DFT results

W3NbSe7Te (P3m1), uniaxially strained by +1.5% along [1-100] / HSE06+D3(BJ) / density of electronic states g(E) within roughly 0.4 eV on either side of the Fermi level: 0.211 states/eV per atom / strain-induced change in total energy: 1.291 meV/atom / σ_uniaxial (tensile > 0): 2.058 GPa
Ge2Si11C (Imm2), 3 GPa / SCAN+rVV10 / density of electronic states g(E) within roughly 0.4 eV on either side of the Fermi level: 0.044 states/eV per atom
SnZnCu2S3Se (Cc), biaxially strained by +2% in the (001) plane / r²SCAN / density of electronic states g(E) within roughly 0.4 eV on either side of the Fermi level: 0.290 states/eV per atom / strain-induced change in total energy: 5.066 meV/atom / mean in-plane stress σ_∥ (positive = tensile): 2.079 GPa
Ir4Mg2SrSi4 (I-42m), under uniaxial strain of -3% in the [100] direction, other dimensions fixed / SCAN / density of electronic states g(E) within roughly 0.4 eV on either side of the Fermi level: 0.379 states/eV per atom
Ag7Mo (I4/mmm) / vdW-DF2 (remark: not the ground state; doubtful: the run may have ended in a false, metastable or unconverged electronic or spin state) / density of electronic states g(E) within roughly 0.4 eV on either side of the Fermi level: 0.959 states/eV per atom / maximum local spin moment: 0.169 Bohr magnetons
RuFeN4 (P21212) / HSEsol / density of electronic states g(E) within roughly 0.4 eV on either side of the Fermi level: 0.175 states/eV per atom
ordered PtTe0.75Se1.25 (Pm) / MS-B86bl / density of electronic states g(E) within roughly 0.4 eV on either side of the Fermi level: 0.362 states/eV per atom
SnIn7Pt4Rh2 (Pm), under uniaxial strain of +1.6% in the [100] direction, other dimensions fixed / r²SCAN / density of electronic states g(E) within roughly 0.4 eV on either side of the Fermi level: 0.486 states/eV per atom / strain-induced change in total energy: 2.031 meV/atom / σ_uniaxial (tensile > 0): 1.916 GPa
AuBF5 (P4/n) / DFT-LDA (remark: doubtful: differences from other cells or methods may come from unequal k-meshes, smearings or other settings) / density of electronic states g(E) within roughly 0.4 eV on either side of the Fermi level: 0.201 states/eV per atom
Al5Ga3N7As (P3m1) / LAK / density of electronic states g(E) within roughly 0.4 eV on either side of the Fermi level: 0.062 states/eV per atom
PdPtRhNb (P4mm) / HSE / density of electronic states g(E) within roughly 0.4 eV on either side of the Fermi level: 0.579 states/eV per atom
ZnAl3Au2 (Pn-3m) / optB88-vdW (remark: doubtful) / density of electronic states g(E) within roughly 0.4 eV on either side of the Fermi level: 0.352 states/eV per atom
ReW2TaS8 (Cm), uniaxially strained by -1% along [001] / DFT-LDA / density of electronic states g(E) within roughly 0.4 eV on either side of the Fermi level: 0.354 states/eV per atom
Y3Al9N2 (P-3m1) / GGA-PBEsol / density of electronic states g(E) within roughly 0.4 eV on either side of the Fermi level: 0.459 states/eV per atom
WNbTa6C4N4 (Fmm2), under uniaxial strain of +2% in the [010] direction, other dimensions fixed / r²SCAN / density of electronic states g(E) within roughly 0.4 eV on either side of the Fermi level: 0.432 states/eV per atom / strain-induced change in total energy: 8.003 meV/atom / σ_uniaxial (tensile > 0): 11.38 GPa
PdMoS4 (P21/c) / mBEEF / density of electronic states g(E) within roughly 0.4 eV on either side of the Fermi level: 0.540 states/eV per atom
Bi2ZrTi3P2 (P-6m2), 2.5 GPa / HSE / density of electronic states g(E) within roughly 0.4 eV on either side of the Fermi level: 0.347 states/eV per atom
Lu4CSeS (Imma) / r²SCAN / density of electronic states g(E) within roughly 0.4 eV on either side of the Fermi level: 0.408 states/eV per atom
BiPd6Pb (Amm2) / GGA-PBEsol / density of electronic states g(E) within roughly 0.4 eV on either side of the Fermi level: 0.443 states/eV per atom / energy per atom referenced to the P4/mmm atomic arrangement: -0.205 meV/atom
MoV11 (Immm) / rMS-RPBEl / density of electronic states g(E) within roughly 0.4 eV on either side of the Fermi level: 1.529 states/eV per atom
Nb4Mn2Ir4NiPtAl4 (I-42m) / GGA-PBEsol / density of electronic states g(E) within roughly 0.4 eV on either side of the Fermi level: 0.557 states/eV per atom
Hf2NiCu3AlGa (P3m1) / DFT-LDA / density of electronic states g(E) within roughly 0.4 eV on either side of the Fermi level: 0.433 states/eV per atom
Pt2S3Te (Pm) / DFT-LDA / density of electronic states g(E) within roughly 0.4 eV on either side of the Fermi level: 0.222 states/eV per atom
C4H9Sb7 (P21/m) / r2SCAN+D3(BJ) (remark: doubtful: the cells may differ in a second way, such as a distortion that only some of them made, so their differences needn't come from the stated change) / density of electronic states g(E) within roughly 0.4 eV on either side of the Fermi level: 0.136 states/eV per atom